Q: What does vdW-DF-C09 give for open-framework Si (Si24) (Cmcm) (-1.2% uniaxial strain along [010]) (remark: doubtful: the result may have an error that comes from the set-up or the analysis)?
A: The electron band mass is 0.29 m0.
Measurements on unstrained Si (phase not stated) find an electron mass of 0.19 m_e (smallest effective mass).

Task: estimate the GFN1-xTB (tight binding) result for SnSi11 (Cm) (remark: doubtful).
Answer: electron band mass 0.39 m0

Q: What does r2SCAN give for Cu2AlInTe4 (I-4)?
A: The electron band mass is 0.11 m0.

Task: estimate the RPBE result for Li2TaNbSe6 (R3).
Answer: electron band mass 0.82 m0